## isolated neutral Fe–Au atom pair, most stable electronic state found
scalar-relativistic r2SCAN results
HOMO energy at 0.8 Å: -4.35 eV
HOMO energy at 0.9 Å: -4.41 eV
HOMO energy at 1 Å: -4.52 eV
HOMO energy at 1.1 Å: -4.53 eV
HOMO energy at 1.2 Å: -4.19 eV
HOMO energy at 1.3 Å: -3.91 eV

## isolated neutral Y–Ba atom pair, most stable electronic state found
scalar-relativistic r2SCAN results
HOMO energy at 0.8 Å: -2.49 eV
HOMO energy at 0.9 Å: -3.26 eV
HOMO energy at 1 Å: -3.53 eV
HOMO energy at 1.1 Å: -3.86 eV
HOMO energy at 1.2 Å: -3.46 eV
HOMO energy at 1.3 Å: -4.01 eV

## an isolated pair of neutral Ti and Re atoms, lowest electronic state found
scalar-relativistic r2SCAN results
HOMO energy at 0.7 Å: -2.40 eV
HOMO energy at 0.8 Å: -2.96 eV
HOMO energy at 0.9 Å: -3.10 eV
HOMO energy at 1 Å: -3.10 eV
HOMO energy at 1.1 Å: -3.09 eV
HOMO energy at 1.2 Å: -3.13 eV

## isolated neutral O–Ga atom pair, most stable electronic state found
scalar-relativistic r2SCAN results
HOMO energy at 0.4 Å: -2.96 eV
HOMO energy at 0.45 Å: -2.74 eV
HOMO energy at 0.5 Å: -2.54 eV
HOMO energy at 0.6 Å: -2.23 eV
HOMO energy at 0.7 Å: -1.67 eV
HOMO energy at 0.8 Å: -1.99 eV

## isolated neutral Na–Se atom pair, most stable electronic state found
scalar-relativistic r2SCAN results
HOMO energy at 1.1 Å: -4.52 eV
HOMO energy at 1.2 Å: -4.48 eV
HOMO energy at 1.3 Å: -4.50 eV
HOMO energy at 1.4 Å: -4.61 eV
HOMO energy at 1.5 Å: -4.81 eV
HOMO energy at 1.6 Å: -5.12 eV

## isolated neutral F–Ar atom pair, most stable electronic state found
scalar-relativistic r2SCAN results
HOMO energy at 2.4 Å: -10.08 eV

## isolated neutral Li–Y atom pair, most stable electronic state found
scalar-relativistic r2SCAN results
HOMO energy at 0.35 Å: -3.33 eV
HOMO energy at 0.4 Å: -2.84 eV
HOMO energy at 0.45 Å: -2.81 eV
HOMO energy at 0.5 Å: -2.75 eV
HOMO energy at 0.6 Å: -3.84 eV
HOMO energy at 0.7 Å: -3.97 eV

## isolated neutral Be–Hf atom pair, most stable electronic state found
scalar-relativistic r2SCAN results
HOMO energy at 0.45 Å: -5.57 eV
HOMO energy at 0.5 Å: -5.38 eV
HOMO energy at 0.6 Å: -5.04 eV
HOMO energy at 0.7 Å: -4.89 eV
HOMO energy at 0.8 Å: -4.88 eV
HOMO energy at 0.9 Å: -4.92 eV